First-principles data

Crystal	System	Functional	Result
layered hexagonal GaN alloyed with Mg and Sn (8.33% and 8.33% of the cation sublattice, respectively), flat layers imposed	stress-free, one quasi-random Ga40Mg4Sn4N48 cell	r²SCAN+rVV10	effective coordination number of Ga 3.6; d_mean(Ga), bond length 1.950 Å; effective coordination number of Mg 4.2; d_mean(Mg), bond length 2.085 Å; effective coordination number of Sn 4.4; d_mean(Sn), bond length 2.078 Å
B3-type GaN with cation-site occupancies of 16.7% Li and 16.7% Ta	stress-free, one quasi-random Ga32Li8Ta8N48 cell	r²SCAN+rVV10	effective coordination number of Ga 3.8; d_mean(Ga), bond length 1.941 Å; effective coordination number of Ta 3.9; d_mean(Ta), bond length 1.940 Å; effective coordination number of Li 3.7; d_mean(Li), bond length 2.034 Å
zinc blende GaN with Be on 25% of the cation sites and Hf on 25% of the cation sites	stress-free, one quasi-random Ga24Be12Hf12N48 cell	r²SCAN+rVV10	effective coordination number of Ga 4.0; d_mean(Ga), bond length 1.953 Å; effective coordination number of Hf 4.0; d_mean(Hf), bond length 2.035 Å; effective coordination number of Be 3.8; d_mean(Be), bond length 1.810 Å
B1-phase GaN with Mg occupying 25% and Sn occupying 25% of cation sites	stress-free, one quasi-random Ga24Mg12Sn12N48 cell	r²SCAN+rVV10	effective coordination number of Ga 5.7; d_mean(Ga), bond length 2.125 Å; effective coordination number of Sn 5.9; d_mean(Sn), bond length 2.172 Å; effective coordination number of Mg 5.9; d_mean(Mg), bond length 2.221 Å
layered hexagonal GaN alloyed with Mg and Hf (16.7% and 16.7% of the cation sublattice, respectively), flat layers imposed	clamped to the wurtzite phase's (0001) plane at +2% biaxial strain, one quasi-random Ga32Mg8Hf8N48 cell	r²SCAN+rVV10	effective coordination number of Ga 3.4; d_mean(Ga), bond length 1.917 Å; effective coordination number of Mg 3.9; d_mean(Mg), bond length 2.049 Å; effective coordination number of Hf 4.3; d_mean(Hf), bond length 2.059 Å
wurtzite-type GaN with magnesium substituted on 8.33% and silicon on 8.33% of the cation sites	(0001) film at +2% biaxial strain, one quasi-random Ga40Mg4Si4N48 cell	r²SCAN+rVV10	effective coordination number of Ga 3.9; d_mean(Ga), bond length 1.959 Å; effective coordination number of Mg 4.0; d_mean(Mg), bond length 2.054 Å; effective coordination number of Si 3.9; d_mean(Si), bond length 1.797 Å
layered hexagonal GaN alloyed with Sr and Ti (4.17% and 4.17% of the cation sublattice, respectively), flat layers imposed	stress-free, one quasi-random Ga44Sr2Ti2N48 cell	r²SCAN+rVV10	effective coordination number of Ga 3.6; d_mean(Ga), bond length 1.950 Å; effective coordination number of Sr 4.7; d_mean(Sr), bond length 2.340 Å; effective coordination number of Ti 4.3; d_mean(Ti), bond length 1.988 Å
layered hexagonal GaN alloyed with Sr and Sn (4.17% and 4.17% of the cation sublattice, respectively), flat layers imposed	stress-free, one quasi-random Ga44Sr2Sn2N48 cell	r²SCAN+rVV10	effective coordination number of Ga 3.6; d_mean(Ga), bond length 1.947 Å; effective coordination number of Sr 4.6; d_mean(Sr), bond length 2.353 Å; effective coordination number of Sn 4.7; d_mean(Sn), bond length 2.104 Å